Simulation summary

gas-phase reaction In(SiH3)Cl2 → InCl2 + SiH3 by PBE0-D3(BJ) => initial-state In-Si bond length for the ligand that is lost 2.555 Å, total Mayer-Wiberg bond order to the leaving ligand 0.92, relaxed bond stiffness (inverse compliance) of the bond being cleaved 126 N/m, q_Bader(LG), reactant (LG = leaving group) 0.07 e, non-ZPE-corrected dissociation energy to fragments in their unrelaxed geometries 258 kJ/mol